Task: estimate the r2SCAN meta-GGA result for the lithium zinc silicide Li2ZnSi (#194).
Answer: average energy of a set of vacancies 1.24 eV

Q: What does r2SCAN+rVV10 give for Pd3PtAs8 (R-3)?
A: The modulus of rigidity is 76 GPa and the Young's modulus of elasticity is 192 GPa.

Q: What does r2SCAN+rVV10 give for the potassium mercury telluride K16Hg5Te8 (#123)?
A: The calculated band gap is 1.08 eV.

Task: estimate the r2SCAN meta-GGA result for AgBO2 (#9).
Answer: E_form -1.61 eV per atom

Q: What does HSE06 hybrid DFT give for InPO4 (#74)?
A: The calculated smallest valence-to-conduction band separation at the same k-point is 5.17 eV.

Task: estimate the r2SCAN+rVV10 result for intermetallic CsSr7Ni12 (#156).
Answer: V/N 25.2 Å3/atom

Q: What does r2SCAN+rVV10 give for KGe3As3 (#12)?
A: The modulus of rigidity is 12 GPa and the Young's modulus of elasticity is 30 GPa.

Q: What does r2SCAN+rVV10 give for Zn3BeSe4 (P-4m2)?
A: The V/N is 21.0 Å3/atom.